DFT results

When the Hf-Pd-Zn compound HfPd₆Zn₅ (Cmmm, No. 65) is calculated with r²SCAN, the product of resistivity and electron mean free path along the least favourable axis is 38.3 ×10⁻¹⁶ Ω m². We ran r²SCAN on Co2NbIn (P4/mmm) and found that its product of resistivity and electron mean free path along the least favourable axis is 127 ×10⁻¹⁶ Ω m². When the Pt-Cu-In compound Pt₉CuIn₂ (P4/mmm, No. 123) is calculated with r²SCAN, the product of resistivity and electron mean free path along the least favourable axis is 12.3 ×10⁻¹⁶ Ω m². We ran r²SCAN+U on strontium cobalt rhenium oxide (Sr₂CoReO₆) (R3̄, No. 148) and found that its product of resistivity and electron mean free path along the least favourable axis is 433 ×10⁻¹⁶ Ω m² and its charge-current spin polarization Pj is -100 %. We ran r²SCAN on the Y-Mg-Cu compound YMg₄Cu₂ (Cmmm, No. 65) and found that its product of resistivity and electron mean free path along the least favourable axis is 12.3 ×10⁻¹⁶ Ω m². We ran r²SCAN on the Co-Ni-Al compound CoNi₂Al₃ (P4/mmm, No. 123) and found that its product of resistivity and electron mean free path along the least favourable axis is 14.2 ×10⁻¹⁶ Ω m² and its charge-current spin polarization Pj is 36 %. We ran r²SCAN on copper niobium telluride (CuNb₂Te₄) (Pm, No. 6) and found that its product of resistivity and electron mean free path along the least favourable axis is 90.7 ×10⁻¹⁶ Ω m². We ran r²SCAN on the Zr-Ir-Sn compound Zr₂Ir₂Sn (P4/mbm, No. 127) and found that its product of resistivity and electron mean free path along the least favourable axis is 38.1 ×10⁻¹⁶ Ω m². We ran r²SCAN on the Ti-Pd-Zn compound TiPd₈Zn₂ (C2/m, No. 12) and found that its product of resistivity and electron mean free path along the least favourable axis is 23.5 ×10⁻¹⁶ Ω m². When europium magnesium nickel germanide (EuMgNi₂Ge₂) (P3̄m1, No. 164) is calculated with r²SCAN, the product of resistivity and electron mean free path along the least favourable axis is 33.1 ×10⁻¹⁶ Ω m². We ran r²SCAN on ScMg2Zr (P4mm) and found that its product of resistivity and electron mean free path along the least favourable axis is 63.7 ×10⁻¹⁶ Ω m². When LaMg3Zn3 (P63/m) is calculated with r²SCAN, the product of resistivity and electron mean free path along the least favourable axis is 21.7 ×10⁻¹⁶ Ω m².